YVO4(100) (zircon structure) with a Rh(001) overlayer | r2SCAN+rVV10 | separation between the metal and substrate slabs 1.57 Å
Zr on Ga2AsSb(001) | r2SCAN with HSE06 band edges (remark: this method failed a lab check: a barrier's change between two contacts on one III–V crystal; this method failed a lab check: a barrier's change between two nitrides or other such compounds on Si or Ge) | Schottky barrier Φn 0.02 eV | Schottky barrier Φp 0.39 eV
Er on 6H-SiC(000-1) | r2SCAN | interfacial energy γ 0.91 J/m^2
Pm-3n W(100)/P6_3/mmc BN(0001) junction | r2SCAN+rVV10 | shortest film–substrate distance 2.66 Å | interface dipole barrier 1.27 eV
AlAs0.4375P0.0625Sb0.5/CdS0.9375Te0.0625 on InP(110) | HSE06 + SOC (remark: this method failed a lab check: barrier for electrons) | conduction band offset Ec(CdS0.9375Te0.0625) − Ec(AlAs0.4375P0.0625Sb0.5) -0.951 eV
F-43m AlAs(110) on F-43m ZnSe(110) | r2SCAN+rVV10 (remark: this method missed its lab check) | conduction band offset Ec(AlAs) − Ec(ZnSe) 0.39 eV
Pmn2_1 TaIrTe4(001)/Ccce AuSn4(001) junction | r2SCAN+rVV10 | work of separation W_sep 0.46 J/m^2 | shortest film–substrate distance 3.08 Å | contact potential difference (CPD) 0.28 eV
La-terminated La2SiO5(010) (X1 oxyorthosilicate structure) with an Ir(111) overlayer | r2SCAN+rVV10 | separation between the metal and substrate slabs 2.26 Å
SrMoO4(001) (scheelite structure) with a Sr(001) overlayer | r2SCAN+rVV10 (remark: this method failed its lab check) | work of separation W_sep 0.86 J/m^2 | work of adhesion (capped at twice the metal surface energy) 0.84 J/m^2 | wetting angle 0 deg
ThO2(110) (fluorite structure) with a CuZn(110) overlayer | r2SCAN+rVV10 | separation between the metal and substrate slabs 2.69 Å
Sc on AlAs(001) | r2SCAN | interfacial energy γ -1.82 J/m^2
Pm-3m MgAg(100) contact to R-3 MgTiO3(01-12) | r2SCAN+rVV10 with HSE06 band edges (remark: this method failed a lab check: a barrier's change between two metals on one substrate) | Schottky barrier Φn 0.62 eV | Schottky barrier Φp 4.65 eV
F-43m BN(110)/Fm-3m Pd(100) junction | r2SCAN+rVV10 (remark: this method missed its lab check) | film's static dielectric constant along the surface normal 7.14
F-43m ZnS(110) on P-43m Cu3VSe4(110) | r2SCAN+rVV10 with HSE06 band edges | valence band offset Ev(ZnS) − Ev(Cu3VSe4) -1.42 eV | conduction band offset Ec(ZnS) − Ec(Cu3VSe4) 0.29 eV
a-Y0.7Hf0.3O1.65/GaN | r2SCAN with hybrid band edges (remark: a learned potential made the glass; this method failed a lab check: barrier for electrons) | conduction band discontinuity (barrier for electrons) 1.649 eV
Cmcm NiB(010)/Pm-3m BaZrO3(100) junction | r2SCAN+rVV10 | shortest film–substrate distance 2.04 Å | interface dipole barrier 2.08 eV
junction between Ga0.25In0.75P and Al0.3125In0.6875P on a (001) GaP0.5Sb0.5 substrate | HSE06 + SOC | conduction band offset Ec(In0.6875Al0.3125P) − Ec(In0.75Ga0.25P) 0.365 eV | valence band offset Ev(In0.75Ga0.25P) − Ev(In0.6875Al0.3125P) 0.133 eV | theoretical bandgap of Ga0.25In0.75P 1.568 eV | theoretical bandgap of Al0.3125In0.6875P 2.066 eV
Im-3m Fe(110) on F-43m AlP(110) | r2SCAN+rVV10 with HSE06 band edges (remark: this method failed a lab check: a barrier's change between two metals on one substrate) | Schottky barrier Φn 0.57 eV | Schottky barrier Φp 1.70 eV
AlAs0.875P0.125/In0.0625Al0.9375As on GaAs(001) | HSE06 + SOC | conduction band offset Ec(In0.0625Al0.9375As) − Ec(AlAs0.875P0.125) 0.066 eV | valence band offset Ev(AlAs0.875P0.125) − Ev(In0.0625Al0.9375As) -0.116 eV | theoretical bandgap of AlAs0.875P0.125 1.974 eV | theoretical bandgap of In0.0625Al0.9375As 1.923 eV
Amm2 BaTiO3(100) on C2/m Al2O3(100) | r2SCAN+rVV10 | work of separation W_sep 2.06 J/m^2 | shortest film–substrate distance 1.94 Å | interface dipole barrier -0.67 eV
V on ZnO(0001) | r2SCAN with HSE06 band edges (remark: this method failed its lab check) | Schottky barrier Φn -0.48 eV | Schottky barrier Φp 2.98 eV
Y-terminated YB2(11−21) (aluminium diboride structure) with a Cu(111) overlayer | r2SCAN+rVV10 (remark: this method failed its lab check) | work of separation W_sep 2.15 J/m^2 | work of adhesion (capped at twice the metal surface energy) 2.15 J/m^2 | wetting angle 81 deg
Pbcn CaNb2O6(010)/F-43m BeSe(110) junction | r2SCAN+rVV10 | work of separation W_sep 0.96 J/m^2 | shortest film–substrate distance 1.59 Å | interface dipole barrier -1.32 eV
Sr on In2AsP(110) | r2SCAN | interfacial energy γ -2.68 J/m^2